DFT results

gas-phase dissociative electron attachment e⁻ + Mg(vinyl)2 → Mg(vinyl)⁻ + C2H3
functional: CCSD(T)//ωB97X-D3(BJ)
remark: not checked against measurements
thermochemical onset at 0 K: 2.07 eV

Sn⁺ + CF3⁻ ion-pair channel in electron collisions with gas-phase Sn(CF3)
functional: ωB97M-V//ωB97X-D3(BJ)
remark: not checked against measurements
thermochemical onset at 0 K: 7.57 eV

gas-phase dissociative electron attachment e⁻ + SeCl(OiPr) → SeCl + OiPr⁻
functional: r2SCAN-D4//ωB97X-D3(BJ)
remark: not checked against measurements
thermochemical onset at 0 K: 0.61 eV

the gas-phase ion-pair formation e⁻ + MoO2(OH)2 → MoO(OH)2⁺ + O⁻ + e⁻
functional: B2GP-PLYP-D3(BJ)//ωB97X-D3(BJ)
remark: not checked against measurements
thermochemical onset at 0 K: 13.20 eV

gas-phase dissociative electron attachment e⁻ + NMe2Pr → CH2NMe2⁻ + C2H5, parent molecule: N,N-dimethylpropylamine
functional: B2GP-PLYP-D3(BJ)//ωB97X-D3(BJ)
remark: not checked against measurements
thermochemical onset at 0 K: 3.62 eV

gas-phase dissociative ionization e⁻ + AlCl(OSiMe3) → AlCl + OSiMe3⁺ (rearranged) + 2 e⁻
functional: PBE0-D3(BJ)//ωB97X-D3(BJ)
remark: not checked against measurements
thermochemical onset at 0 K: 9.69 eV

the gas-phase dissociative electron attachment e⁻ + NiOI → NiO + I⁻
functional: ωB97M-V//ωB97X-D3(BJ)
remark: not checked against measurements
thermochemical onset at 0 K: -0.66 eV

the gas-phase dissociative ionization e⁻ + Sb(NH2)3 → Sb(NH2)2⁺ + NH2 + 2 e⁻
functional: CCSD(T)//ωB97X-D3(BJ)
remark: not checked against measurements
thermochemical onset at 0 K: 9.38 eV

capture of a free electron by vapor-phase Ir(OH)3 with dissociation to Ir(OH)2⁻ + OH
functional: B2GP-PLYP-D3(BJ)//ωB97X-D3(BJ)
remark: not checked against measurements
thermochemical onset at 0 K: 1.38 eV

electron-impact ion-pair formation from gas-phase C2H5Cl giving CH3CHCl⁺ and H⁻, parent molecule: chloroethane
functional: B2GP-PLYP-D3(BJ)//ωB97X-D3(BJ)
remark: not checked against measurements
thermochemical onset at 0 K: 11.33 eV

electron-induced cleavage of a free CH2FCH2 molecule into neutral CH2F, the CH2⁺ fragment ion and 2 outgoing electrons, parent molecule: 2-fluoroethyl radical
functional: PBE0-D3(BJ)//ωB97X-D3(BJ)
remark: not checked against measurements
thermochemical onset at 0 K: 14.73 eV

gas-phase dissociative ionization e⁻ + SiMeCl2 → SiCl2 + CH3⁺ + 2 e⁻
functional: PBE0-D3(BJ)//ωB97X-D3(BJ)
remark: not checked against measurements
thermochemical onset at 0 K: 12.16 eV